rev-vdW-DF2 run on orthorhombic Ag2Ta3 [No. 69] finished: theoretical bandgap = 0.00 eV